Simulation summary

| Compound | Space group | Case | Method | Remark | Result |
|---|---|---|---|---|---|
| wurtzite GaN | P6<sub>3</sub>mc | defect pair of a Mg-on-Ga substitution and a Fe-on-Ga substitution, charge -1, spin 5/2, about Cs symmetry, nucleus: N with 3 Ga at 1.94 Å and 1 Fe at 1.98 Å, 1.98 Å from the atom with the most spin, mean of 2 alike | PBEsol on HSE06 geometries | - | ¹⁴N Fermi contact hyperfine constant 4.33 MHz; nitrogen-14 anisotropic hyperfine parameter (A∥ − a)/2 1.00 MHz; ¹⁴N nuclear quadrupole coupling constant -0.80 MHz; integrated spin magnetization in the atom's Voronoi volume 0.190 electrons |
| 4H-SiC | - | defect pair of a B-on-C substitution and an As-on-Si substitution, 4H polytype, charge +1, spin 1/2, on the quasi-cubic site of C and the quasi-cubic site of Si, about C1 symmetry, nucleus: C with 4 Si at 1.89 to 1.91 Å, 3.07 Å from the atom with the most spin, mean of 2 alike | HSE | probably depends on the cell's size | ¹³C hyperfine tensor eigenvalue with the smallest absolute value 2.68 MHz; A(¹³C) principal value (second largest in magnitude) 2.81 MHz; principal ¹³C hyperfine coupling constant of largest magnitude 36.4 MHz; core-polarization correction to the ¹³C Fermi-contact hyperfine coupling -12.7 MHz |
| decomposition of adsorbed AlH(CH<sub>3</sub>)<sub>2</sub> to adsorbed AlH(CH<sub>3</sub>) and CH<sub>3</sub> over Al/Rh-terminated RhAl(110) with 15.8 preadsorbed rhodium atoms per square nanometer | - | 1.01 nm² of surface per periodic cell | RPBE//rev-vdW-DF2 | the barrier may be far too high, as the top wasn't joined to the reactant; no saddle, as the path falls straight to the products | apparent activation energy along the proposed path, relative to the reactant in the gas phase -1.87 eV |
| an O vacancy with added H near the interface of amorphous SiO2 on β-Ga2O3(-201) | - | 1.0 Å into the β-Ga2O3 from interface 1 | HISS | one site in one model; the passivant doesn't stay bonded at the defect; its depth differs with its charge; not checked against measurements | binding energy of H relative to a free H atom (positive if bound), charge state +2 before and after binding 0.88 eV |